compound & space group & system & theory & remark & bulk modulus K [GPa] & observed \\
\hline
Ag3VSSe3 & R3m & - & HSE06 & - & 20 & - \\
SrPtTeO6 & P312, trigonal & - & SevenNet-l3i5 (machine-learned potential) & - & 94 & - \\
Cs2KMoCl6 (cesium potassium molybdenum chloride) & Fm-3m, cubic & - & PBEsol & - & 20 & - \\
CdSnZn2O4 (cadmium tin zinc oxide) & P2/m, monoclinic & - & MACE-MPA-0 (machine-learned potential) & - & 108 & - \\
Co-Zn compound Co5Zn3 & Cmmm, orthorhombic & - & MACE-MPA-0 (machine-learned potential) & - & 162 & - \\
Ag2ZnAlTe4 & Ama2 & - & PET-OMat-S (machine-learned potential) & - & 40 & - \\
InYS2 (indium yttrium sulfide) & Cmme, orthorhombic & - & PET-MAD-S 1.6 (machine-learned potential) & - & 48 & - \\
Nb3InC (niobium indium carbide) & Cmcm, orthorhombic & - & PET-OMat-S (machine-learned potential) & - & 154 & - \\
CuGaSiTe4 & I-4, tetragonal & - & PBEsol+D3(BJ) & - & 45 & - \\
Y-Ru-In compound Y3Ru2In & P4/mmm, tetragonal & - & PBEsol & - & 92 & - \\
Ga2BAs2Sb & P3m1 & - & PBEsol & - & 75 & - \\
V-Mn-Co-Ni compound VMnCoNi & Pmmm, orthorhombic & - & PBEsol & doubtful & 224 & - \\
RhCo3N (rhodium cobalt nitride) & Pm-3m, cubic & - & PBEsol & - & 243 & - \\
BaNa2GeSSe3 & Cmm2, orthorhombic & - & PET-OMAD-S (machine-learned potential) & - & 24 & - \\
Pb3SiO & Pm-3m, cubic & - & MACE-MPA-0 (machine-learned potential) & - & 74 & - \\
Sc-Co-Ga compound Sc2CoGa & P4/mmm, tetragonal & - & PBEsol & - & 101 & - \\
InGa6N4As3 & R3m & - & PET-OMat-S (machine-learned potential) & - & 88 & - \\
CrCu3 & I4/mmm & - & r2SCAN & - & 139 & - \\
Mg2GeO4 & P-3m1 & - & SevenNet-l3i5+D3(BJ) (machine-learned potential) & - & 116 & Mg2GeO4 (phase not stated): bulk modulus 179 GPa \\
MgMoMn2B4 (magnesium molybdenum manganese boride) & Pmmm, orthorhombic & - & r2SCAN & - & 196 & - \\
TaCo4Si5 (tantalum cobalt silicide) & P4/mmm, tetragonal & with the lattice vectors of TaCo4Al5 & PET-OMat-S (machine-learned potential) & - & 140 & - \\
BeMnS2 (beryllium manganese sulfide) & I-42d, tetragonal & - & SevenNet-0 (machine-learned potential) & - & 76 & - \\
SrTiH4 & R-3m & - & r2SCAN & - & 71 & - \\
Zr-Pd-In-Bi compound Zr2Pd2InBi & I-42d, tetragonal & - & PBEsol & - & 122 & - \\